Simulation summary

## potarite (PdHg) (space group P4/mmm), +3% shear strain between [100] and [001]
r2SCAN results
density of electronic states g(E) within roughly 0.2 eV on either side of the Fermi level: 0.259 states/eV per atom
⟨vF⟩: 10.29 10⁵ m/s
total energy per atom referenced to zero strain: 3.169 meV/atom
shear stress σs: 1.754 GPa